DFT results

Q: What does DFT (LDA) give for a two-dimensional crystal of H3OBr (space group R3m) (3-layer-thick film)?
A: The effective mass of electrons is 0.45 mₑ.